Simulation summary

crystal & system & functional & remark & formation energy with Fermi level in mid gap [eV] & most stable charge with Fermi level in mid gap [e] \\
\hline
zinc-blende AlSb & point defect Co_Al, Δμi = 0 for all elements, relative to the elemental phases & rev-vdW-DF2 with HSE06 band edges & not checked against measurements & 1.75 & -1 \\